Q: What does r2SCAN+D3(BJ) give for a V_Sn^{0} center (10-fold site) in Yb5Sn3 in I4/mcm (32-atom cell, Sn-rich growth conditions) (remark: doubtful: it includes the strain energy of another functional's geometry)?
A: The energy of formation is 3.34 eV.

Q: What does r2SCAN meta-GGA give for a N_i^{0} center in In6GaAlN8 in P3m1 (vs. pure elements, 32 atoms/cell)?
A: The energy of formation is 3.72 eV.

Q: What does PET-OMat-S (machine-learned potential) give for a neutral Pt-on-Cu antisite (site 2 of 3) in Pt3Cu5 in R-3m (32-atom cell, Cu-rich)?
A: The energy of formation is 0.16 eV.

Task: estimate the HSE06 hybrid DFT result for a neutral Ga-on-In antisite (site 5 of 6) in ScIn6GaN8 in Pm (32-atom cell, from the pure elements).
Answer: energy of formation -0.91 eV

Q: What does GGA-PBEsol give for a B_i^{0} center in Ti3MoSi4 in Cmc21 (vs. pure elements, 32 atoms/cell)?
A: The energy of formation is 1.02 eV.

Task: estimate the r2SCAN meta-GGA result for a neutral In-on-Al antisite in InAlB2P4 in Pmm2 (32-atom cell, from the pure elements).
Answer: energy of formation 1.30 eV

Q: What does HSE06 hybrid DFT give for a neutral Na vacancy in CsNaHgTe2 in C2/m (30-atom cell, from the pure elements) (remark: doubtful: it includes the strain energy of another functional's geometry)?
A: The energy of formation is 2.93 eV.

Q: What does GGA-PBEsol give for a neutral Cu vacancy (site 3 of 5) in Pt2NiAgCu8 in P2/m (24-atom cell, from the pure elements)?
A: The energy of formation is 1.64 eV.

Task: estimate the GGA-PBEsol result for a V_Ni^{0} center (next to 8 Ni and 4 Sb) in CoNi6Sb in P4/mmm (vs. pure elements, 32 atoms/cell).
Answer: energy of formation 0.42 eV

Q: What does HSE06 hybrid DFT give for a V_N^{0} center (site 2 of 2) in MoNCl3 in P-1 (vs. pure elements, 40 atoms/cell) (remark: doubtful: it includes the strain energy of another functional's geometry)?
A: The energy of formation is 0.36 eV.

Q: What does r2SCAN+SOC give for an Au_Nb^{0} center (next to 14 Nb) in Nb5Au2 in I4/mmm (35-atom cell, Au-rich growth conditions) (remark: doubtful: it includes the strain energy of another functional's geometry)?
A: The energy of formation is -0.14 eV.

Q: What does HSE06 hybrid DFT give for a neutral Al vacancy in Ti5AlSb2 in C2/c (32-atom cell, from the pure elements) (remark: doubtful: it includes the strain energy of another functional's geometry)?
A: The energy of formation is 3.57 eV.

Task: estimate the DFT-LDA result for a V_Zr^{0} center (next to 1 N) in Zr2Nb2CN in P4mm (vs. pure elements, 24 atoms/cell) (remark: doubtful: it includes the strain energy of another functional's geometry).
Answer: energy of formation 3.15 eV

Task: estimate the GGA-PBEsol result for a V_Ge^{0} center in YSc2PtGa3Ge2 in Amm2 (vs. pure elements, 36 atoms/cell).
Answer: energy of formation 1.37 eV

Task: estimate the optB88-vdW result for a V_Ba^{0} center in BaPd2SnSb in P4/nmm (vs. pure elements, 30 atoms/cell) (remark: doubtful: it includes the strain energy of another functional's geometry).
Answer: energy of formation 3.52 eV

Task: estimate the r2SCAN meta-GGA result for a V_Ge^{0} center (next to 5 Ge, 2 Nb and 3 Ti) in TiNb2Ge6 in C222 (vs. pure elements, 36 atoms/cell).
Answer: energy of formation 1.77 eV

Task: estimate the GGA-PBEsol result for a neutral Sr vacancy in SrAuAs in P63/mmc (24-atom cell, from the pure elements) (remark: doubtful).
Answer: energy of formation 3.88 eV

Task: estimate the r2SCAN+D3(BJ) result for a S_Se^{0} center in Hf3S4Se2 in P31m (vs. pure elements, 27 atoms/cell).
Answer: energy of formation -0.51 eV

Task: estimate the revTPSS result for a Ca_Rh^{0} center in CaRh3O4 in Pm-3n (vs. pure elements, 32 atoms/cell) (remark: doubtful: it includes the strain energy of another functional's geometry).
Answer: energy of formation -2.70 eV

Q: What does PET-OMat-S (machine-learned potential) give for a V_Ag^{0} center in Ag2ZnSnS2Te2 in Fmm2 (vs. pure elements, 32 atoms/cell)?
A: The energy of formation is 0.15 eV.

Q: What does r2SCAN+rVV10 give for a Ca_Mn^{0} center in SrCaMnO4 in I4mm (vs. pure elements, 28 atoms/cell)?
A: The energy of formation is 4.34 eV.

Task: estimate the r2SCAN meta-GGA result for a V_Mo^{0} center (next to 3 S and 3 Se) in Mo3ReS4Se4 in Imm2 (vs. pure elements, 24 atoms/cell) (remark: doubtful: it includes the strain energy of another functional's geometry).
Answer: energy of formation 5.45 eV

Task: estimate the HSE06 hybrid DFT result for a Sc_Al^{0} center (site 1 of 2) in Sc3In3Al2N8 in P3m1 (vs. pure elements, 32 atoms/cell).
Answer: energy of formation -0.63 eV

Task: estimate the HSE06 hybrid DFT result for a V_Ga^{0} center (site 6 of 6) in Ga6AlSb7 in Cm (vs. pure elements, 42 atoms/cell) (remark: doubtful: it includes the strain energy of another functional's geometry).
Answer: energy of formation 2.80 eV

Task: estimate the r2SCAN+D3(BJ) result for a V_K^{0} center in KSO4 in P-1 (vs. pure elements, 24 atoms/cell).
Answer: energy of formation 6.17 eV

Task: estimate the GGA-PBEsol result for a V_Mg^{0} center in SrMg2YAu4 in R-3m (vs. pure elements, 32 atoms/cell) (remark: doubtful).
Answer: energy of formation 1.54 eV

Q: What does SevenNet-l3i5 (machine-learned potential) give for a V_O^{0} center (2-fold site) in KBiO3 in Pn-3 (vs. pure elements, 60 atoms/cell)?
A: The energy of formation is 1.00 eV.

Task: estimate the r2SCAN+D3(BJ) result for a neutral S vacancy (site 2 of 5) in Hf3ZrS5Te3 in Pm (24-atom cell, from the pure elements).
Answer: energy of formation 4.43 eV

Q: What does r2SCAN meta-GGA give for a V_P^{0} center in Ga4N3P in R3m (vs. pure elements, 32 atoms/cell)?
A: The energy of formation is 0.76 eV.

Q: What does GGA-PBEsol give for a V_N^{0} center in Ca3TlN in Pm-3m (vs. pure elements, 40 atoms/cell) (remark: doubtful)?
A: The energy of formation is 1.42 eV.

Task: estimate the DFT-LDA result for a V_S^{0} center in Hg2SO4 in P2/c (vs. pure elements, 28 atoms/cell).
Answer: energy of formation 8.25 eV

Q: What does PET-OMAD-S+D3(BJ) (machine-learned potential) give for a Se_Hg^{0} center in HgZn2Se2Te in P3m1 (vs. pure elements, 24 atoms/cell)?
A: The energy of formation is 1.56 eV.